interstitial H at the coincidence heterointerface joining Al-terminated θ-phase CuAl2(001) to Ta-terminated WC-structured TaN(0001) (A = 1.08 nm² per solute, coincidence lattice of 3:15 surface meshes, azimuthal rotation 15°, TaN strained by 0.1% and -3.7%) was studied in r2SCAN meta-GGA (remark: not checked against measurements; an idealized interface, with no sites tried inside the TaN; the host has moments that may be an artifact; the conductor would break within itself first; the fracture surfaces are metastable), where its E_seg,FS (interstitial site in bulk CuAl2, solute on the TaN fracture surface, negative if favourable) equals -1.82 eV.
interstitial F at the coincidence interface of Al-terminated θ-CuAl2(001) with Ti(0001) (1.08 nm² of interface per solute atom, supercell with 3:15 surface cells, rotation angle 15°, in-plane strains in Ti of 0.1% and -3.6%) was studied in r2SCAN meta-GGA (remark: not checked against measurements; an idealized interface, with no sites tried inside the Ti; the partner has distorted; may depend strongly on the coverage; the host has moments that may be an artifact; the interface was relaxed in a higher electronic state; the conductor would break within itself first; the fracture surfaces are metastable), where its free-surface segregation energy from an interstitial site in bulk CuAl2 (negative if bound) (solute on the Ti fracture surface) equals -2.66 eV.